r²SCAN run on La6MnGe2S14 [P3] finished: splitting between the top valence band and the next same-spin band = 0.00 eV
r²SCAN run on Pt4HfMg3 [Pmma, orthorhombic] finished: average volume per atom = 16.2 Å3/atom
r2SCAN+rVV10 run on C14H14N2NiO5S2 [P-1, triclinic] finished: K0 = 15 GPa
r²SCAN run on BeIr5Mg2B2 [P4/mbm, tetragonal] finished: real dielectric function ε1(633 nm) = -1.3, imaginary part of the dielectric function at 633 nm = 12
r2SCAN+rVV10 run on C6H7N3O [C2/c, monoclinic] finished: ΔHf = -0.13 eV per atom
r2SCAN+U run on Sr2CrSnO6 [C2/m] finished: energy above the convex hull = 51 meV per atom, theoretical density = 6.00 g cm⁻³, ΔHf (incl. SOC) = -2.564 eV per atom
r²SCAN run on CaPdPtGe2 [P4/nmm] finished: electric field gradient Vzz at Ca = 0.92 ×10²¹ V/m², asymmetry parameter of the electric field gradient at Ca = 0.00, Ca quadrupolar coupling constant CQ (absolute value) = 0.904 MHz, highest ν_NQR(Ca) = 0.194 MHz, electric field gradient Vzz at Pd = 4.48 ×10²¹ V/m², asymmetry parameter of the electric field gradient at Pd = 0.00
r2SCAN+rVV10 run on AuAgSb4 [P2/m, monoclinic] finished: free-carrier plasma frequency = 7.44 eV, rms Fermi velocity ⟨v_F²⟩^(1/2) = 11.8 ×10⁵ m/s, bulk resistivity × electron mean free path = 11.0 ×10⁻¹⁶ Ω m², lowest free-carrier plasma energy = 7.11 eV, max. plasma freq. = 7.66 eV, ρλ product along the best axis = 10.3 ×10⁻¹⁶ Ω m²
r2SCAN shifted to the HSE06 gap run on Hf3Ag2OF12 [R-3m, rhombohedral] finished: direct-transition absorption onset at α = 1 × 10⁴ cm⁻¹ = 6.33 eV, theoretical energy difference ΔE (absorption onset minus band gap) = 1.22 eV, direct-transition absorption onset at α = 10 × 10⁴ cm⁻¹ = 7.83 eV, linear absorption coefficient (direct transitions, 589 nm) = 0.00 per μm, limiting efficiency of a 0.5-micrometre-thick solar cell based on the direct absorption spectrum = 0.0 %
HSE run on NbNaCs2OF5 [I4mm, tetragonal] finished: theoretical minimum direct band gap = 3.25 eV
r²SCAN run on Au8Cu4Ca [I4/mmm, tetragonal] finished: ΔHf = -0.25 eV per atom
r2SCAN shifted to the HSE06 gap run on K2F13 [P-1, triclinic] finished: refractive index n for 589 nm light polarised almost normal to the a–b plane = 1.36, refractive index at 589 nm for light polarized at 44° to a = 1.44, refractive index at 589 nm in a direction 39° from the b axis = 1.89